We ran PBE on ordered ZnIn0.5Al0.5GaO4 (Cm) and found that its energy of mixing from Zn2InAl3O8 and Zn2InGa3O8 in the Cm structure is -9.013 meV/atom.